Simulation summary

## InNaO [P4/mmm, No. 123]
MACE-MPA-0 (machine-learned potential) results
shear modulus (Hill average): 37.93 GPa
Young's modulus (Hill average): 94.37 GPa
highest zone-centre vibration of the computed cell: 376.2 cm⁻¹

## BAlAsBi [P3m1, No. 156]
GGA-PBE results
remark: doubtful
shear modulus (Hill average): 43.77 GPa
Young's modulus (Hill average): 107.6 GPa
elastic constant C11: 131.3 GPa
elastic constant C12: 39.39 GPa
elastic constant C13: 22.16 GPa
elastic constant C33: 165.4 GPa

## diamond-cubic Ge [Fd-3m]
r²SCAN results
shear modulus (Hill average): 54.98 GPa
Young's modulus (Hill average): 132.0 GPa
elastic constant C11: 127.6 GPa
elastic constant C12: 46.20 GPa
elastic constant C44: 67.23 GPa
lab value: shear modulus 55.7 GPa (isotropic average), Young's modulus 132 GPa, C11 124 GPa (diamond, 298 K, ultrasound), C12 48.3 GPa (diamond, 300 K), C44 67 GPa (single crystal, 293 K, ultrasonic)

## CdSnAs2 [R-3m, No. 166]
SevenNet-l3i5 (machine-learned potential) results
shear modulus (Hill average): 19.98 GPa
Young's modulus (Hill average): 54.16 GPa
energy relative to the I-42d structure: 145.9 meV/atom
Poisson's ratio (Hill average): 0.355
longitudinal speed of sound in a polycrystal: 3.641 km/s
transverse speed of sound in a polycrystal: 1.725 km/s
lab value: CdSnAs2 (I-42d): Young's modulus 75 GPa, transverse speed of sound 2.06 km/s

## MgCoGeO4 [Imma, No. 74]
rigid-ion Morse (force field) results
shear modulus (Hill average): 72.52 GPa
Young's modulus (Hill average): 188.8 GPa

## In2GaAlSb4 [R3m, No. 160]
SevenNet-l3i5 (machine-learned potential) results
shear modulus (Hill average): 14.59 GPa
Young's modulus (Hill average): 38.49 GPa
elastic constant C11: 58.50 GPa
elastic constant C12: 26.73 GPa
elastic constant C13: 22.43 GPa
elastic constant C33: 58.68 GPa

## IrPd7Ge2Si6 [Pm]
PET-OMat-S (machine-learned potential) results
shear modulus (Hill average): 54.83 GPa
Young's modulus (Hill average): 145.9 GPa

## β-NiMn
MACE-MPA-0 (machine-learned potential) results
shear modulus (Hill average): 67.33 GPa
Young's modulus (Hill average): 177.0 GPa
Poisson's ratio (Hill average): 0.315

## LaPdIn [P-62m]
MACE-MPA-0 (machine-learned potential) results
shear modulus (Hill average): 27.53 GPa
Young's modulus (Hill average): 72.35 GPa
elastic constant C11: 99.76 GPa
elastic constant C12: 41.81 GPa
elastic constant C13: 55.24 GPa
elastic constant C33: 79.96 GPa

## NaMoO3 [Pm-3m, No. 221]
DFT-LDA results
shear modulus (Hill average): 106.7 GPa
Young's modulus (Hill average): 276.2 GPa
elastic constant C11: 483.1 GPa
elastic constant C12: 94.45 GPa
elastic constant C44: 69.74 GPa
Poisson's ratio (Hill average): 0.294

## AlGaNAs [Pc, No. 7]
PET-MAD-S 1.6 (machine-learned potential) results
shear modulus (Hill average): 43.97 GPa
Young's modulus (Hill average): 112.9 GPa
Poisson's ratio (Hill average): 0.284
longitudinal speed of sound in a polycrystal: 5.740 km/s
transverse speed of sound in a polycrystal: 3.151 km/s
elastic Debye temperature: 403.6 K

## Ga2O3 [Pbcn, No. 60]
GGA-PBEsol results
shear modulus (Hill average): 100.8 GPa
Young's modulus (Hill average): 262.5 GPa
lab value: Ga2O3 (β, C2/m): shear modulus 88 GPa (single crystal), Young's modulus 228 GPa (Voigt average from measured single-crystal stiffnesses)

## Li6O2ClI [P4/mmm, No. 123]
GGA-PBE results
shear modulus (Hill average): 32.96 GPa
Young's modulus (Hill average): 80.45 GPa
elastic constant C11: 80.00 GPa
elastic constant C12: 34.99 GPa
elastic constant C13: 31.79 GPa

## Ni6Si2Ge [P-6, No. 174]
PET-OMat-S (machine-learned potential) results
shear modulus (Hill average): 57.39 GPa
Young's modulus (Hill average): 155.3 GPa
elastic constant C11: 298.0 GPa
elastic constant C12: 146.6 GPa
elastic constant C13: 169.3 GPa
elastic constant C33: 162.1 GPa

## α-cristobalite-like CO2 [P41212, No. 92]
CHGNet 0.3.0 (machine-learned potential) results
shear modulus (Hill average): 96.56 GPa
Young's modulus (Hill average): 219.0 GPa
elastic constant C11: 245.7 GPa
elastic constant C12: 63.17 GPa
elastic constant C13: 36.53 GPa
elastic constant C33: 160.3 GPa
lab value: CO2 (solid, Pa-3): Young's modulus 13.12 GPa (80 K)

## NiPtCu6 [Fm-3m]
EAM (force field) results
shear modulus (Hill average): 62.45 GPa
Young's modulus (Hill average): 164.9 GPa
elastic constant C11: 198.5 GPa
elastic constant C12: 130.7 GPa
elastic constant C44: 93.94 GPa

## Ag3Bi [Pm-3m, No. 221]
SevenNet-l3i5 (machine-learned potential) results
shear modulus (Hill average): 9.05 GPa
Young's modulus (Hill average): 25.91 GPa
elastic constant C11: 77.22 GPa
elastic constant C12: 56.80 GPa
elastic constant C44: 8.34 GPa
Poisson's ratio (Hill average): 0.432

## Zn6S4SeTe [P3m1, No. 156]
Stillinger-Weber (force field) results
shear modulus (Hill average): 35.28 GPa
Young's modulus (Hill average): 94.66 GPa
elastic constant C11: 167.0 GPa
elastic constant C12: 84.81 GPa
elastic constant C13: 67.20 GPa
elastic constant C33: 134.0 GPa

## BaLaRu2O6 [Fm-3m, No. 225]
SevenNet-l3i5 (machine-learned potential) results
shear modulus (Hill average): 56.09 GPa
Young's modulus (Hill average): 151.7 GPa
elastic constant C11: 258.3 GPa
elastic constant C12: 126.9 GPa
elastic constant C44: 50.46 GPa
Poisson's ratio (Hill average): 0.352

## MoFeNi2 [Pmmm, No. 47]
MACE-MPA-0 (machine-learned potential) results
shear modulus (Hill average): 85.97 GPa
Young's modulus (Hill average): 224.7 GPa
highest zone-centre vibration of the computed cell: 237.0 cm⁻¹
Poisson's ratio (Hill average): 0.307
longitudinal speed of sound in a polycrystal: 5.824 km/s
transverse speed of sound in a polycrystal: 3.076 km/s

## BaSrMg4Sb4 [P-3m1]
PET-MAD-S 1.6 (machine-learned potential) results
shear modulus (Hill average): 25.79 GPa
Young's modulus (Hill average): 62.92 GPa
elastic constant C11: 71.76 GPa
elastic constant C12: 21.57 GPa
elastic constant C13: 20.40 GPa
elastic constant C33: 68.91 GPa

## NbWCo6 [P-6m2, No. 187]
PET-OMat-S (machine-learned potential) results
shear modulus (Hill average): 124.4 GPa
Young's modulus (Hill average): 317.9 GPa
elastic constant C11: 419.5 GPa
elastic constant C12: 169.5 GPa
elastic constant C13: 129.9 GPa
elastic constant C33: 445.6 GPa

## HfZr2TiSi4 [Pm, No. 6]
PET-OMat-S (machine-learned potential) results
shear modulus (Hill average): 88.32 GPa
Young's modulus (Hill average): 219.5 GPa

## KRbCo2O3 [R-3m, No. 166]
CHGNet 0.3.0 (machine-learned potential) results
remark: not the ground state
shear modulus (Hill average): 8.23 GPa
Young's modulus (Hill average): 21.95 GPa
elastic constant C11: 88.01 GPa
elastic constant C12: 55.89 GPa
elastic constant C13: -1.05 GPa
elastic constant C33: 13.32 GPa